First-principles data

Calculations on perovskite BaTiO3 with 1 Al for Ti and 1 interstitial H in 8 formula units (lowest arrangement found, stress-free, space group P1, pseudocubic axes a ≤ b ≤ c) with PBEsol on r2SCAN+rVV10 geometries (remark: not checked against measurements) yield an average a-axis dynamical effective charge of hydrogen of 0.35 e, an average H Born charge Z* parallel to b of 0.48 e and an average Born effective charge of H along the c axis of 0.72 e.